DFT results

Crystal, Functional, Remark, Longest Al-I bond length in the adsorbate [Å]
AlClI2 adsorbed on the Al/Ni termination of NiAl(110), rev-vdW-DF2, "a pose with a barely broken bond is lower; some starts fell apart, so it may be short-lived", 2.69